Computed values

According to DFT (r2SCAN), Sr4ZrTi3O12 (P4/mmm) has an occupation n_4d per Zr atom of 1.8, a centroid of the occupied Zr 4d PDOS (E_VBM = 0) of -3.33 eV, an occupation n_3d per Ti atom of 2.0, a centroid of the occupied Ti 3d PDOS (E_VBM = 0) of -3.27 eV, an occupation n_2p per O atom of 5.1 and a centroid of the occupied O 2p PDOS (E_VBM = 0) of -2.18 eV. At the r2SCAN+rVV10 level, KGeI2Cl (P21/m) shows an occupation n_3p per K atom of 6.0, a centroid of the occupied K 3p PDOS (E_VBM = 0) of -13.14 eV, an occupation n_4s per Ge atom of 1.9, a centroid of the occupied Ge 4s PDOS (E_VBM = 0) of -6.14 eV, an occupation n_4p per Ge atom of 1.8 and an occupation n_5p per I atom of 5.4. At the r2SCAN+U level, RbMnCl2F (P4/mmm) shows an occupation n_2p per F atom of 5.8 and a centroid of the occupied F 2p PDOS (E_VBM = 0) of -3.28 eV. At the r2SCAN+U level, perovskite-type copper(II) tantalate (Pmmm) shows an occupation n_3d per Cu atom of 9.2, a centroid of the occupied Cu 3d PDOS (E_VBM = 0) of -3.43 eV, an occupation n_5d per Ta atom of 2.3, a centroid of the occupied Ta 5d PDOS (E_VBM = 0) of -4.03 eV, an occupation n_2p per O atom of 4.9 and a centroid of the occupied O 2p PDOS (E_VBM = 0) of -2.73 eV.